DFT results

crystal, case, theory, remark, Fermi-referenced Ir 4f7/2 XPS binding energy calibrated to a single measured peak [eV], Ir 4f7/2 BE shift from the substrate signal [eV], "Ir 4f7/2 XPS shift due to initial-state effects, measured from the substrate's own peak [eV]", relaxation contribution to the Ir 4f7/2 chemical shift with respect to the substrate peak [eV]
Ir(111)-(2×2) with 0.25 ML of O in fcc sites, "surface Ir atom (bonded to O and 9 Ir, and to In of the adsorbate; 1.2 Å below the adsorbate-free surface's top heavy atom; one of 3 alike) beside reacted InMe3 (split into CH3In (on Ir) and 2 × CH3 (on Ir)), adsorbed at an areal density of 0.98/nm²", r2SCAN ΔSCF on r2SCAN+rVV10 geometries, "its lab check passed, but had no case like this; other products may be lower", 60.65, -0.16, -0.24, 0.08